First-principles data

When the 119Sn Mössbauer spectrum of MgCuSn (P63mc) is calculated with r2SCAN, the Sn IS vs. CaSnO3 or SnO2 is 1.86 mm/s, the quadrupole splitting (QS) at the Sn site is -0.17 mm/s, the tin electric field gradient (Vzz) is 2.04 ×10²¹ V/m² and the EFG asymmetry (Sn) is 0.00. We ran r²SCAN+rVV10 on Ca2Bi3 (No. 71) and found that its C_abs/V of a small sphere in water (400–700 nm) is 11 μm²/μm³ and its C_abs/V of a small sphere in water (700–1350 nm) is 3.1 μm²/μm³. We ran r²SCAN+U on BaTi2Nb2O6 (P4/mmm) and found that its Ba 5d partial density of states at the Fermi level per eV per Ba atom is 0.008, its Ti 3d partial density of states at the Fermi level per eV per Ti atom is 0.33, its Nb 4d partial density of states at the Fermi level per eV per Nb atom is 0.36 and its O 2p partial density of states at the Fermi level per eV per O atom is 0.027. We ran r2SCAN on Ti4Al2CN (No. 164) and found that its unscreened Drude plasma energy is 3.34 eV, its lowest bare plasma energy over all polarisations is 2.67 eV, its energy of the lowest plasmon mode is 15.99 eV, its solar absorptance αs (opaque) is 48 %, its luminous transmittance of a 10 nm thick film is 26 % and its hyperbolic bandwidth is 0.00 eV. When Pd2AuSb (No. 123) is calculated with r2SCAN, the DOS at the Fermi level (SOC included) is 0.37 per eV per atom. We ran r²SCAN + SOC on Ag2HgSnS4 (No. 121) and found that its valence-band spin splitting Δv is 1 meV, its valence-band spin-splitting coefficient α is 0.15 eV Å, its spin-splitting energy ΔE (CB) is 0.00 meV and its SOC-induced spin-splitting parameter α (conduction band) is 0.17 eV Å. We ran r²SCAN + SOC on RbZn2In2F7 (No. 155) and found that its r2SCAN band gap with spin-orbit coupling is 1.75 eV. When Hf3Ti2Zn3 (No. 71) is calculated with r2SCAN, the logarithmic derivative of the magnetic moment with respect to volume is 1.38 and the K is 120 GPa.